Simulation summary

When the magnesium platinum oxide MgPt3O8 [R-3m, No. 166] is calculated with HSE06+D3(BJ), the bulk modulus is 88 GPa.